Simulation summary

rhombohedral Bi (R-3m), +1.5% shear strain between [0001] and [11-20] / GGA-PBE / mean NN distance: 3.099 Å / shortest Bi–X distance (X in the first shell): 3.099 Å / distance from Bi to its farthest first-shell neighbor: 3.120 Å
AlYO3 (P3m1, #156), at 2 GPa / HSE06@PBE / calculated energy band gap: 4.77 eV
Cs2PbGeBr6 (P4/mmm), on the lattice of Cs2PbGeI6 / GGA-PBE / calculated energy band gap: 1.63 eV
hexagonal close-packed Mg / GGA-PBEsol / density of states N(E) averaged over approximately E_F ± 0.2 eV: 0.404 states/eV per atom
MgGeN2 (R-3m, #166), -1% biaxial strain in the (0001) plane / GGA-PBEsol / ΔE vs. the undeformed cell: 3.382 meV per atom / mean biaxial stress (tension positive): -5.815 GPa
GaAlNP (P3m1, #156), at 1.5 GPa / PBEsol0 (remark: doubtful: the run may have ended in a false, metastable or unconverged electronic or spin state) / calculated direct band gap: 0.796 eV
SnCdSe2, two-dimensional structure, +1.5% uniaxial strain along a shortest lattice vector / r²SCAN+D3(BJ) / effective mass of electrons: 0.32 m_e
MgZn2Te3 (Cm, #8), +3% uniaxial strain along [100] / GGA-PBEsol / wavenumber of the lowest-lying optical phonon at the Brillouin zone centre (negative if imaginary): 37.74 1/cm
SnSi5 (P3m1), +3.6% shear strain between [0001] and [11-20] / GFN1-xTB (tight binding) / ΔE vs. the undeformed cell: 2.905 meV per atom / tangential stress: 1.105 GPa
La2Ru3Fe3Si4 (P2/m, #10) / WC / density of states N(E) averaged over approximately E_F ± 0.4 eV: 0.845 states/eV per atom / degree of spin polarisation around E_F: -41.11 % / maximum local spin moment: 1.350 Bohr magnetons
InGa2N2As (I-4m2, #119) / GGA-PBE / mass per unit volume: 5.886 g/cm³ / mean NN distance: 2.151 Å / lattice parameter a: 3.615 Å / lattice parameter c: 15.42 Å / average distance from the N site to its 4 nearest neighbors: 2.139 Å
ScInN2 (R-3m, #166), +1.6% biaxial strain in the (0001) plane / GGA-PBEsol / wavenumber of the lowest-lying optical phonon at the Brillouin zone centre (negative if imaginary): 127.3 1/cm / relative permittivity ε_r (electronic contribution, averaged over directions): 9.320 / static refractive index n(0) averaged over directions: 3.053
CsCl-type CoTi / RPBE (remark: doubtful) / magnetic moment per atom: 0.45 Bohr magnetons per atom
LiCuB2C2 (Imm2, #44) / PET-OMAD-S (machine-learned potential) / bulk modulus B: 162 GPa
La2PbSnO6 (I4/m, #87) / r²SCAN / calculated energy band gap: 1.47 eV
HfTi6N7 (I4/mmm, #139) / GGA-PBEsol / density of states N(E) averaged over approximately E_F ± 0.4 eV: 0.403 states/eV per atom
Ca4AlGa3Si4H4 (P3m1, #156) / MACE-MPA-0 (machine-learned potential) / V/N: 17.0 Å^3/atom
Cd2Zn2STe3 (Cm, #8) / GGA-PBEsol / mass per unit volume: 5.662 g/cm³ / mean NN distance: 2.543 Å / lattice parameter a: 14.36 Å / lattice constant b: 4.281 Å / lattice parameter c: 7.470 Å / β angle of the conventional unit cell: 100.2 degrees
SrCdF4 (R-3m) / GLLB-SC / calculated energy band gap: 7.86 eV
Ga4AsP3 (P-43m, #215), +1.2% uniaxial strain along [110] / GGA-PBE / mass per unit volume: 4.279 g/cm³ / mean NN distance: 2.403 Å / shortest As–X distance (X in the first shell): 2.453 Å / distance from As to its farthest first-shell neighbor: 2.463 Å / mean ε_trans: -0.259 %
AgAuAl (R3m) / SevenNet-l3i5 (machine-learned potential) / G_H: 17.96 GPa / Young's modulus (Voigt–Reuss–Hill average): 50.90 GPa / C11: 107.8 GPa / C12: 84.78 GPa / C13: 100.3 GPa / C33: 198.6 GPa
B2S2Te (I41md, #109), at 1.5 GPa / GGA-PBE / wavenumber of the lowest-lying optical phonon at the Brillouin zone centre (negative if imaginary): 93.20 1/cm / relative permittivity ε_r (electronic contribution, averaged over directions): 8.491 / static refractive index n(0) averaged over directions: 2.914
C2Si3O10 (C2, #5) / MACE-MPA-0 (machine-learned potential) / V/N: 15.6 Å^3/atom
CaGa2P2 (P63/mmc), +1.6% biaxial strain in the (0001) plane / CHGNet 0.3.0 (machine-learned potential) / wavenumber of the lowest-lying optical phonon at the Brillouin zone centre (negative if imaginary): 28.39 1/cm
TiBi2S6 (Fdd2), +1.5% biaxial strain in the (001) plane, other dimensions held / GGA-PBE / ΔE vs. the undeformed cell: 0.705 meV per atom / mean biaxial stress (tension positive): 0.206 GPa
Cd4Fe4CO (Pmmm, #47), on the lattice of Mn4Fe4CO / GGA-PBEsol / magnetic moment per atom: 0.75 Bohr magnetons per atom
MgZn3S4 (P3m1, #156), +3% biaxial strain in the (0001) plane / GGA-PBEsol / lattice parameter a: 3.947 Å / lattice parameter c: 12.34 Å / mass per unit volume: 3.478 g/cm³ / mean NN distance: 2.350 Å / shortest S–X distance (X in the first shell): 2.328 Å / distance from S to its farthest first-shell neighbor: 2.461 Å
Cs4Fe2O5 (C2/c) / PBE+U / maximum local spin moment: 4.110 Bohr magnetons
Sr2HfTiO6 (Pmm2, #25) / r²SCAN / V/N: 13.0 Å^3/atom
PdIr (R-3m, #166), +1.2% biaxial strain in the (0001) plane / PW91 (remark: doubtful: the average over energy may be far from the value at the Fermi level itself, and can even change the other way) / density of states N(E) averaged over approximately E_F ± 0.2 eV: 1.192 states/eV per atom
SnGe3 (R3m, #160), -1% biaxial strain in the (11-20) plane / GFN1-xTB (tight binding) / V/N: 25.9 Å^3/atom
rock-salt YSb (Fm-3m) / r²SCAN / density of states N(E) averaged over approximately E_F ± 0.2 eV: 0.110 states/eV per atom / G_H: 39.78 GPa / Young's modulus (Voigt–Reuss–Hill average): 98.76 GPa / C11: 151.5 GPa / C12: 19.69 GPa / C44: 28.03 GPa